Simulation summary

crystal; space group; system; functional; remark; isotropic hyperfine coupling to arsenic-75 [MHz]; b(⁷⁵As) (anisotropic hf term, A∥ = a + 2b) [MHz]
zinc-blende GaAs; F-43m; interstitial Pt, charge +1, spin 1/2, about C1 symmetry, nucleus: As with 4 Ga at 2.45 to 2.46 Å, 3.77 Å from the atom with the most spin; DD-PBE0 on HSE06 geometries; the isotropic part lacks core polarization; 20.4; 6.46